At the HSE level, Rb$_2$ScNp$_3$O$_{12}$ [R-3m] shows a calculated energy band gap of 0.00 eV. According to r²SCAN+rVV10, barium zirconium sulfide (BaZrS$_3$) [C2/m] has an average QTAIM charge of Ba of 1.56 e, an average QTAIM charge of Zr of 2.15 e and an average QTAIM charge of S of -1.24 e.